DFT results

crystal  symmetry  functional  result
CaAgAu2Ga2  P-3m1  r2SCAN  first-neighbor distance r(Au–Ga) 2.58 Å; first-neighbor distance r(Ag–Ga) 2.93 Å; first-neighbor distance r(Ca–Au) 3.23 Å
Y2Sb2O  C2/m  r²SCAN+rVV10  Y 4d partial density of states at the Fermi level per eV per Y atom 0.20; Sb 5s partial density of states at the Fermi level per eV per Sb atom 0.016; Sb 5p partial density of states at the Fermi level per eV per Sb atom 0.20; O 2p partial density of states at the Fermi level per eV per O atom 0.014
C15H14O4  P-1  r²SCAN+rVV10  E_f -0.28 eV atom⁻¹
YNi2RuGa4  R-3m  r2SCAN  volume per atom 15.6 Å³ per atom